Simulation summary

With ωB97X-D3(BJ), we obtain for the gas-phase protolysis SiH3N(CH3)2 + H2O2 → SiH2(N(CH3)2)(OOH) + H2 a 298 K reaction entropy at 1 bar of -47.6 J/(mol K) and a ΔZPE of reaction of -15.0 kJ mol⁻¹.

With HSE06 hybrid DFT, we obtain for a normal Si-Si bond in the near-interface region of SiO2 on (001)-oriented Si (model 2) (0.7 Å into the Si from interface 1, at a site bonded to 1 O + 3 Si) (remark: one site in one model) a shortest distance across the site, Si-Si (charge state 0) of 2.31 Å.

With PW6B95-D3(BJ) on a saddle from the learned potential OrbMol-v2, we obtain for the gas-phase protolysis TaH3Cp2 + HBr → TaH3CpBr + CpH (remark: not checked against measurements; DFT didn't confirm this saddle) a relative electronic energy of the singlet TS for step 1 of 2 (separated reactants taken as zero) of 103.5 kJ mol⁻¹ and a relative electronic energy of the singlet TS for step 2 of 2 (separated reactants taken as zero) of 132.2 kJ mol⁻¹.

With TASK on r2SCAN+rVV10 geometries, we obtain for 2H-WSe2 (P63/mmc) doped on the Se site to F/(F + Se) = 6.25% (2.0×10²¹ cm⁻³) (bulk layered crystal, periodic array of neutral dopants, at the undoped r2SCAN+rVV10 lattice, site symmetry m, no spin-orbit coupling) (remark: not checked against measurements; another form is close in energy, and other methods may prefer it) a F character at the bottom of the conduction band of 1.5 % and a conduction band edge spin splitting (minority minus majority) of -0.046 eV.

Calculations on Zr-site Rh (Rh_Zr) in baddeleyite (zirconia) (charge +1, spin 1, about C1 symmetry, nucleus: O with 1 Rh at 2.14 Å and 3 Zr at 2.17 to 2.45 Å, 2.14 Å from the atom with the most spin) with DD-PBE0 on HSE06 geometries yield an isotropic ¹⁷O hyperfine constant A_iso of -2.22 MHz, an electron–nuclear dipolar coupling constant T for ¹⁷O (A∥ = A_iso + 2T) of -3.40 MHz, a quadrupolar coupling constant χ of oxygen-17 of -4.50 MHz and a spin density integrated over the atom's Voronoi cell of 0.030 electrons.

With LAK on r2SCAN geometries, we obtain for an O atom (neighbours Ga at 1.82 Å (which has 4 O), Ga at 2.04 Å (6 O), In at 2.17 Å (4 O); 4.14 Å from the defect) at an O vacancy holding one H (charge 0; as H on metal; the missing O was bonded to 2 In and 2 Zn; nearest metals Zn at 1.9 Å, In at 2.3 Å, In at 2.3 Å, Zn at 2.5 Å and Zn at 3.1 Å) in non-crystalline In–Ga–Zn oxide with [In]:[Ga]:[Zn] = 3:1:1 (remark: a learned potential made the glass; it may ionize in a larger cell; this form is never the stable one in HSE06) an integrated s spin density within the atom's PAW sphere of 0.009 electrons and a p contribution to the atom's net spin in its projector augmented-wave (PAW) sphere of 0.058 electrons.

Calculations on a Ge dangling bond (backed by two Ge and one Si) with added F near the interface of SiO2 on relaxed Si0.25Ge0.75(001) (0.5 Å into the Si0.25Ge0.75 from interface 2) with HSE06 hybrid DFT (remark: one site in one model; the site was built around H, so may be tight; a lower structure may be missing; not checked against measurements) yield a F passivation (binding) energy vs. interstitial F at 8.6 Å depth in Si0.25Ge0.75, E_F − E_VBM = 0 in Si0.25Ge0.75, positive if bound of 2.31 eV, a binding energy (bound if positive) versus interstitial F at a depth of 8.6 Å in Si0.25Ge0.75, Fermi energy at mid-gap of Si0.25Ge0.75 of 1.72 eV and a ΔE_b (positive if bound) with respect to F_i 8.6 Å deep in the Si0.25Ge0.75, E_F = E_CBM(Si0.25Ge0.75) of 0.89 eV.

Calculations on the complex formed by a substitutional Sn impurity and N at an interstitial site (Sn_Si–N_i) in diamond cubic silicon (net spin 0 μB at charge +1 and 1 μB at charge 0) with r2SCAN meta-GGA (remark: such energies were too low in their lab check) yield a vertical PL energy, conduction band electron captured by the defect at q = +1 of 0.32 eV, a vertical optical transition energy for electron ionization at q = 0 of 0.50 eV, a vertical emission energy for recombination of a valence band hole with the defect in charge state 0 of 0.27 eV and a vertical valence-band-to-defect transition energy, initial charge +1 of 0.45 eV.

With HSE06 hybrid DFT, we obtain for a Ga vacancy near the interface of SiO2 on the polar faces of Al0.25Ga0.75N (1.2 Å into the Al0.25Ga0.75N from interface 2, the N face, (000-1), of Al0.25Ga0.75N against SiO2, at a site bonded to 4 N) (remark: one site in one model; a metastable level; the defect moves or rebonds away from this site; this method missed its lab check) an energy of the -1/-2 transition level relative to the valence-band edge of Al0.25Ga0.75N of 1.88 eV, a (-1/-2) charge transition level below the CBM of Al0.25Ga0.75N of 1.84 eV, a -1/-2 trap level above the valence band edge of amorphous SiO2 of 2.77 eV and a (-1/-2) charge transition level below the CBM of amorphous SiO2 of 4.71 eV.

With PBEsol on HSE06 geometries, we obtain for the complex formed by O-site S and an O-site vacancy (S_O–V_O) in monoclinic hafnium oxide [P21/c] (charge -1, spin 1/2, on the O site with 3 Hf at a mean 2.08 Å and the O site with 3 Hf at a mean 2.08 Å, about C1 symmetry, nucleus: S with 4 Hf at 2.37 to 3.03 Å and 1 O at 2.72 Å, part of the defect, 2.37 Å from the atom with the most spin) (remark: this charge is never the stable one; the isotropic part lacks core polarization) a ³³S Fermi contact hyperfine coupling of -1.59 MHz and an anisotropic ³³S hyperfine parameter b (A∥ = a + 2b) of 1.03 MHz.

Calculations on a (335)-oriented surface of cobalt [Fm-3m] (unreconstructed, vicinal to (111)) with RPBE on rescaled PBEsol geometries (remark: not checked against measurements) yield an E_surf of 2.1 J m⁻². Experiment gives Co (Fm-3m) a mean surface energy of 2.282 J/m² (high temperature, near melting point).

Calculations on the [1-10]-oriented step edge on the (110) face of molybdenum disilicide (C11b structure, unreconstructed, one layer high, from the vicinal (3 3 -2) surface with terraces 11.7 Å wide, third lowest-energy edge termination in PBEsol at midway chemical potentials, whose least coordinated atom is Mo with 5 neighbours, with 1 fewer Si atom per period than the crystal and its terraces would have) with LDA on rescaled PBEsol geometries (remark: such dipoles came out smaller than the few measured ones) yield a step-edge dipole p_step per unit cell along the step (positive if the work function drops) of 0.488 D.

Calculations on the etch step (*O)2SiF2 + HF(g) + H2O(g) → (*O)SiF3 + *OH + H2O(g) (HF breaking the Si-O back bond, with H2O as the proton's relay; once the site has reacted with 1 HF) on α-quartz SiO2(10-10) with 7.6 vicinal silanols per nm² (1.31 nm² cell) with rev-vdW-DF2//r2SCAN+rVV10 (remark: r2SCAN+rVV10 missed its lab check on barriers; a lower path may exist) yield an activation energy from the adsorbed state of 1.19 eV, a TS energy relative to isolated reactants of -0.07 eV and a backward barrier from the surface-bound products of 0.19 eV.

With PBEsol ΔSCF on r2SCAN+rVV10 geometries, we obtain for a surface Si atom (bonded to 3 N, and to N of the adsorbate; 0.3 Å below the adsorbate-free surface's top heavy atom; one of 2 alike) beside intact adsorbed SiMe2(NMe2)2 on β-Si3N4 (0001) surface without adsorbates (coverage 0.67 per nm²) (remark: its lab check passed, but had no case like this; the surface is metastable, as it has a lower form; at best metastable, as a reacted form is lower) a Si 2p3/2 binding energy (referenced to the vacuum level of the adsorbate-free surface, calibrated to one measured line) of 106.81 eV and a Si 2p3/2 binding energy shift relative to the substrate peak of 0.08 eV.

With LAK on r2SCAN geometries, we obtain for an O atom (bonded to 4 In; 2.59 Å from the defect) at an O vacancy holding one H (charge +1; as H on metal; the missing O was bonded to 4 In; nearest metals In at 2.3 Å, In at 2.4 Å, In at 2.5 Å, In at 2.5 Å and In at 3.0 Å) in In2O3 (amorphous) (remark: such values missed their lab check; a learned potential made the glass) a ¹⁷O NMR quadrupolar coupling parameter C_Q of -3.04 MHz.

Calculations on the complex formed by Si-site Mg and C-site P (Mg_Si–P_C) in 4H-silicon carbide (on the quasi-cubic site of C and the quasi-cubic site of Si, net spin 2 μB at charge +1 and 1 μB at charge 0) with HISS + one-dimensional multiphonon theory with HSE06 coupling (remark: the spin is unsure; from an extrapolated curve; such values missed their lab check badly, and real capture can be far faster) yield a hole capture cross-section σ_p at 300 K via direct multiphonon emission, defect charge q = 0 before capture of 1e-14 cm².